Simulation summary

With EAM (force field), we obtain for Fe4Pt3Pd2 (space group C2/m) a lowest optical phonon at the zone centre (negative if imaginary) of 66.60 cm⁻¹. Calculations on a neutral Pt-site vacancy (V_{Pt}) (site 1 of 4) in GePt9Ti2 (space group P4/mmm, no. 123) (24-atom cell, from the pure elements) with MACE-MPA-0 (machine-learned potential) yield a defect formation energy of 0.89 eV. With HISS, we obtain for BaMgO2 (space group P4/nmm, no. 129) a calculated smallest direct gap of 5.005 eV. Calculations on SrRuZnP (space group P4/nmm) with PET-OMat-S (machine-learned potential) yield a volume of 22.5 Å³ per atom. Calculations on a neutral Nb-site vacancy (V_{Nb}) (16-fold site) in C2Nb4Si (space group Cmcm, no. 63) (42-atom cell, from the pure elements) with PET-OMat-S (machine-learned potential) yield a defect formation energy of 3.04 eV. Calculations on Cu2HfSe3 (space group P2_1/m, no. 11) with PET-MAD-S 1.6 (machine-learned potential) yield an elastic Debye temperature of 212.5 K. With HSE06, we obtain for the CN2Ti2V(110) surface (space group I4/mmm, no. 139) (8.3 Å film) a density of states within about 0.2 eV of the Fermi level of 0.328 states/eV per atom. Calculations on Be substituting for Al (next to 4 As) in Al4PAs3 (space group P-4m2) (1 in 16) with r2SCAN yield a lattice constant a of 3.947 Å, a lattice constant c of 11.26 Å, a mean distance from the doped site to its 4 nearest neighbours of 2.294 Å and a change in volume per atom of -1.544 %.